r2SCAN, from the optical spectrum run on zinc acetylide (ZnC2) in P-3m1, #164, wavelength: 633, thickness: 10 finished: Drude plasma energy ħω_p = 5.18 eV